DFT results

We ran DFT (r2SCAN) on a random alloy of Ta0.5Cr0.5 in Im-3m and found that its mean abs. μ_spin in Ta spheres is 0.18 μ_B and its mean abs. μ_spin in Cr spheres is 2.11 μ_B.
We ran r2SCAN+U on a random alloy of Ni0.625Mg0.375WO4 in P2/c and found that its mean abs. μ_spin in Ni spheres is 1.71 μ_B.